DFT results

1. Si(100)-(2×1), with one Br on each dimer atom, one impact of a neutral 5 eV F atom, incident along the normal, on a line that passes 0.93 Å from Br 2.1 Å above the top and 0.70 Å from Si at the top, slab at 0 K, depths below the host's highest atom, negative above it: r2SCAN molecular dynamics (remark: one trajectory, not a mean) kinetic energy (KE) of the bombarding particle after 48.7 fs 3.81 eV, kinetic energy (KE) of the bombarding particle after 58.9 fs 3.79 eV, kinetic energy (KE) of the bombarding particle after 79.7 fs 3.20 eV, kinetic energy (KE) of the bombarding particle after 96.3 fs 1.48 eV, kinetic energy (KE) of the bombarding particle after 110.6 fs 2.04 eV, kinetic energy (KE) of the bombarding particle after 138.8 fs 1.94 eV